Compound	Case	Functional	Remark	ΔE_coads, both molecules before reaction, negative means bound [eV]	Overall reaction energy, from separated reactants to separated products [eV]	pre-desorption reaction energy, from separated reactants to adsorbed products [eV]	Combined desorption energy of both gas-phase products [eV]
hydroxylated (101) surface of α-cristobalite SiO₂, 4.9 OH nm⁻², all single silanols	reaction O-AlCl2* + H2O + H2O → O-AlCl(OH)* + HCl + H2O (co-reactant's ligand exchange; following O-H* + AlCl3 → O-AlCl2* + HCl; the grafted Al is bonded to one O and one OH of the surface), 1.63 nm² simulation cell	ωB97M-V//r²SCAN+rVV10	not checked against measurements	-1.51	0.13	-0.54	0.67